Relaxed structures from a DFT study of HfCp2Cl2 adsorbed on bare Cu2O(111)

They can include metastable forms and reference structures, such as a clean host or a free molecule. Learned potentials proposed many of the starting structures, and made any amorphous part.

A slab (C10Cl2Cu64H10HfO32), relaxed in r2SCAN+rVV10 with the first 48 atoms held:
119
Lattice="11.9648 0 0 -5.9824 10.3618 0 0 0 30" pbc="T T F"
O 3.5 1.739 5
O 9.482 1.739 5
O 0.509 6.92 5
O 6.491 6.92 5
Cu -1.04 2.603 5.627
Cu 4.942 2.603 5.627
Cu -4.031 7.784 5.627
Cu 1.951 7.784 5.627
Cu 3.378 0.077 5.687
Cu 9.361 0.077 5.687
Cu 2.124 2.662 5.716
Cu 8.107 2.662 5.716
Cu 0.387 5.258 5.687
Cu 6.369 5.258 5.687
Cu -0.867 7.843 5.716
Cu 5.116 7.843 5.716
O 0.505 3.472 6.111
O 6.487 3.472 6.111
O -2.486 8.653 6.111
O 3.496 8.653 6.111
Cu -2.011 4.684 6.224
Cu 3.971 4.684 6.224
Cu -5.002 9.865 6.224
Cu 0.98 9.865 6.224
O -0.15 0.395 7.472
O 5.833 0.395 7.472
O -3.141 5.576 7.472
O 2.841 5.576 7.472
Cu 0.05 3.676 7.914
Cu 6.032 3.676 7.914
Cu -2.941 8.857 7.914
Cu 3.041 8.857 7.914
Cu 1.334 1.229 8.211
Cu 4.325 1.218 8.158
Cu 7.316 1.229 8.211
Cu 10.307 1.218 8.158
Cu -1.658 6.41 8.211
Cu 1.334 6.399 8.158
Cu 4.325 6.41 8.211
Cu 7.316 6.399 8.158
Cu 2.772 3.872 8.253
Cu 8.754 3.872 8.253
Cu -0.219 9.053 8.253
Cu 5.763 9.053 8.253
O 2.842 2.11 8.836
O 8.824 2.11 8.836
O -0.149 7.291 8.836
O 5.833 7.291 8.836
O -0.3 3.823 9.739
O 2.714 8.94 9.739
O -3.3 9.178 9.717
O 5.837 3.775 9.752
Cu 1.279 4.638 10.294
Cu 7.28 4.791 10.323
Cu 4.343 4.605 10.449
Cu -1.75 4.794 10.365
Cu 2.814 7.202 10.382
Cu 4.198 9.813 10.436
Cu -0.313 2.124 10.481
Cu 5.795 2.069 10.465
Cu -3.289 7.484 10.469
Cu 1.239 9.807 10.451
Cu -1.777 9.934 10.457
Cu -4.8 9.964 10.472
Cu 8.768 1.878 10.662
Cu 2.743 2.238 10.652
Cu 5.796 7.143 10.664
Cu -0.391 7.236 10.659
O 2.814 5.456 10.997
O -3.218 5.728 11.012
O 5.749 0.345 11.137
O 11.618 0.397 11.151
O 8.765 1.594 12.495
O 2.642 2.421 12.474
Cu 8.579 4.579 12.501
O 5.835 6.999 12.497
O -0.69 7.215 12.486
Cu 1.759 5.604 12.56
Cu -4.751 8.237 12.687
Cu -2.119 8.391 12.677
Cu 2.596 0.603 12.759
Cu 4.379 2.991 12.763
Cu 1.015 3.221 12.835
Cu 6.016 5.193 12.844
Cu 4.16 7.768 12.765
Cu 2.701 10.147 12.833
Cu 0.998 7.872 12.872
Cu 5.529 10.267 12.936
Cu 5.491 0.099 12.952
Cu 7.304 2.6 12.973
Cu 10.133 2.743 12.95
Cu -0.634 5.431 12.96
O 2.609 8.442 13.416
O 5.904 3.539 13.567
O -0.518 3.762 13.633
O -3.491 9.323 13.602
H -3.248 6.562 14.525
Cl 5.775 9.742 14.998
Cl -0.797 9.908 14.994
H 1.068 2.071 15.147
H 3.762 2.117 15.166
C -3.34 7.045 15.49
Hf -3.509 9.627 15.646
H 6.427 7.156 15.766
C 1.716 1.659 15.909
C 3.119 1.685 15.921
H -1.223 7.403 16.061
C 7.418 7.359 16.142
C -2.272 7.492 16.296
C 1.28 0.993 17.09
C 3.559 1.029 17.106
H 0.253 0.811 17.364
H 4.587 0.885 17.398
C -4.232 8.014 17.359
C -2.818 8.087 17.457
C 2.418 0.653 17.84
H 7.018 8.363 18.088
H -2.251 8.503 18.274
H 2.417 0.137 18.788
